{"compound": "4H-SiC", "space_group": "P63mc", "system": "Ir_i, 4H polytype, charge 0, spin 1/2, about C1 symmetry, nucleus: C with 4 Si at 1.82 to 2.06 Å and 1 Ir at 2.15 Å, 3.36 Å from the atom with the most spin", "method": "r2SCAN on HSE06 geometries", "remark": "in a test radical the isotropic part was over 25% off the all-electron value", "¹³C isotropic hyperfine parameter a_iso [MHz]": 5.31, "anisotropic ¹³C HFC A_aniso (A∥ = A_iso + 2A_aniso) [MHz]": 6.56}